Simulation summary

With DFT (r2SCAN), we obtain for MoWV2O8 [P1] a mean distance from Mo to its 6 nearest neighbours of 1.995 Å.
Calculations on Cr2Mo2FeCoB4 [P2/m] with DFT-PBE yield a mean distance from Mo to its 6 nearest neighbours of 2.303 Å and a mean distance from Cr to its 6 nearest neighbours of 2.236 Å.